At the r²SCAN+SOC level, Mg$_{2}$LaZnP$_{3}$ (space group P6$_{3}$/mmc, No. 194) shows an electron effective mass m* of 0.46 m₀.
At the rVV10+U level, Hg3TeS2 (space group C2) shows an electron effective mass m* of 0.73 m₀.
At the vdW-DF3-opt2 level, GaBAl$_{4}$N$_{6}$ (space group Cm, No. 8) shows an electron effective mass m* of 0.39 m₀.
According to HSE06, Mg$_{2}$Zn$_{4}$Se$_{5}$Te (space group P3m1, No. 156) has an electron effective mass m* of 0.16 m₀.
At the r²SCAN level, Cd3Hg2SeTe4 (space group I-4m2) shows an electron effective mass m* of 0.04 m₀.
At the rev-vdW-DF2 level, KNaYScSe4 (space group P2/m) (remark: doubtful) shows an electron effective mass m* of 0.64 m₀.
According to r²SCAN, Sc$_{5}$AuS$_{8}$ (space group F-43m, No. 216) has an electron effective mass m* of 0.39 m₀.
According to MS2, Cs$_{2}$Be$_{2}$Br$_{5}$Cl (space group Cm, No. 8) has an electron effective mass m* of 0.39 m₀.